Computed values

H-terminated Si(110) (apart from the reaction site), band of the Si-H stretch of SiH bonded to Ge and two Si (one mode per cell) at the reacting site after the step GeH3* → GeH* + H2(g) (at two bonded surface atoms (Ge-GeH3 and Ge-H)), 1.3 nm² cell by rev-vdW-DF2 (remark: not checked against measurements; the product may have lower forms) => IR intensity per cell from the dynamic dipole normal to the surface 3.4 km/mol
hydroxylated (101) face of α-cristobalite SiO2 with 4.9 OH nm⁻² present as single silanols, band of the O-H stretch of weakly hydrogen-bonded OH bonded to Si (one mode per cell) at the reacting site before the step O-H* + Hf(NEtMe)4 → O-Hf(NEtMe)3* + HNEtMe, 1.6 nm² cell by GGA-PBEsol (remark: not checked against measurements) => IR intensity per cell from the dynamic dipole normal to the surface 15 km/mol
β-Si3N4(0001) with 6.0 NH2 and 6.0 NH per nm², band of the antisymmetric N-H stretch of NH2 bonded to Mo (one mode per cell) at the reacting site after the step N-MoCl4* + NH3 → N-MoCl3(NH2)* + HCl (earlier: MoCl5 binds at N-H and loses Cl as HCl; one surface proton had also moved), 1.5 nm² cell by GGA-PBEsol (remark: not checked against measurements; the product may have lower forms) => IR intensity per cell from the dynamic dipole normal to the surface 0.0 km/mol
amorphous Al2O3 with 7.2 F per nm², band of the Al-F stretch of F bonded to Al (the higher in wavenumber of 2 such; one mode per cell), 1.1 nm² cell by GGA-PBEsol (remark: not checked against measurements; one small patch, and a learned potential made the glass; rough, from few k-points) => IR intensity per cell summed over both in-plane directions 130 km/mol
Ge(100)-(2×1), with one H on each dimer atom, band of the rock of CH3 bonded to C (mixed with the rock of CH2 bonded to C and N; the 3rd highest in wavenumber of 4 such; one mode per cell) at the reacting site after the step Ge-H* + Hf(NEtMe)4 → Ge-Hf(NEtMe)3* + HNEtMe, 1.3 nm² cell by r2SCAN+rVV10 (remark: not checked against measurements; this method's intensities are noisy on Si and Ge, and weak ones by twofold or more; the product may have lower forms) => IR intensity per cell from the dynamic dipole normal to the surface 0.4 km/mol
hydroxylated (-111) surface of monoclinic HfO2 with 2.3 terminal OH/nm², 2.3 bridging OH/nm² and 2.3 H2O/nm², band of the bend of OH bonded to two Hf (the higher in wavenumber of 2 such; 3 modes per cell), 1.3 nm² cell by GGA-PBEsol (remark: not checked against measurements) => IR intensity per cell from the dynamic dipole normal to the surface 7.7 km/mol